GGA-PBEsol gives P_{B} in anti-NiAs-type RhB (1 out of 16) a density of states within about 0.4 eV of the Fermi level of 0.204 states/eV per atom.
GGA-PBEsol predicts that cubic Fe3 Mo1 in Fm-3m has a density of states within about 0.4 eV of the Fermi level of 0.929 states/eV per atom, a spin polarisation near the Fermi level of 5.45 %, a largest spin moment on one atom of 2.430 μB and an energy of mixing from Mo and Fe in the Im-3m structure of 48.09 meV/atom.
rev-vdW-DF2 gives Hf4ZrN5 in Immm a density of states within about 0.4 eV of the Fermi level of 0.295 states/eV per atom.
WC gives Bi substituting for Ta in TiTaO4 in Cmmm (under -1% of biaxial strain in the (100) plane ({110} on the underlying tetragonal axes), 1 in 4) (remark: doubtful) a density of states within about 0.4 eV of the Fermi level of 0.313 states/eV per atom, a spin polarisation near the Fermi level of 15.63 % and a net spin moment of the cell of 0.656 μB.
r²SCAN gives trigonal Al3 In3 N4 P2 in P3m1 a density of states within about 0.4 eV of the Fermi level of 0.064 states/eV per atom.
rev-vdW-DF2 gives V_{W}[0] (site 2 of 2) in orthorhombic Mo1 Re1 S8 W2 in Pmm2 (24 atoms per supercell) (remark: doubtful: the cells may differ in a second way, such as a distortion that only some of them made, so their differences needn't come from the stated change) a density of states within about 0.4 eV of the Fermi level of 0.501 states/eV per atom.
GGA-PBEsol gives Sc substituting for Hf in hcp Hf in P63/mmc (1 in 36) a density of states within about 0.4 eV of the Fermi level of 0.870 states/eV per atom.
GGA-PBEsol predicts that rhombohedral Al1 Mg2 Mn3 Se8 in R-3m has a density of states within about 0.4 eV of the Fermi level of 0.399 states/eV per atom, a spin polarisation near the Fermi level of 48.98 % and a largest spin moment on one atom of 3.704 μB.